Calculated properties

According to r2SCAN+rVV10 with HSE06 band edges, the tetragonal NbP(001)/tetragonal SnF₄(001) interface (remark: this method failed a lab check: a barrier's change between two metals on one substrate) has a Schottky barrier height for electrons of -0.110 eV and a Schottky barrier height for holes of 5.65 eV.